First-principles data

Calculations on Cu2RhTi (space group I4/mmm, tetragonal) with GGA-PBEsol yield a density of states within about 0.4 eV of the Fermi energy of 0.413 states/eV per atom. Calculations on a neutral Hf monovacancy in Al3CrHf3Ge2 (space group P31m, trigonal) (27-atom supercell) with SCAN+rVV10 yield a density of states within about 0.4 eV of the Fermi energy of 0.409 states/eV per atom, a spin polarisation near the Fermi level of -29.47 %, a net spin magnetisation per cell of 4.384 μB and a highest spin magnetic moment among all atomic sites of 2.719 μB. Calculations on a (110)-oriented surface of ScY2Mg (space group P4mm, tetragonal) (14.9 Å thin film) with HSE yield a workfunction of 3.15 eV. With HISS+SOC, we obtain for a (11-20)-oriented surface of ZrHfB4 (space group P6/mmm, hexagonal) (6.3 Å thin film) a theoretical E_gap of 0.00 eV.